HSE06 ΔSCF on r2SCAN+rVV10 geometries run on fluorinated monoclinic HfO2(-111), with 18.3 F per nm², surface F atom (bonded to Hf, and to Ti of the adsorbate; level with the adsorbate-free surface's top heavy atom; one of 2 alike) beside intact adsorbed TiCl4, coverage 0.76 per nm² (remark: its lab check passed, but had no case like this; the surface is metastable, as it has a lower form; partly dissociated, with a bond stretched by over 18%; a bond of the surface opens) finished: binding energy Eb of the fluorine 1s level with respect to the vacuum level of the surface without adsorbates (calibrated to one measured line) = 692.04 eV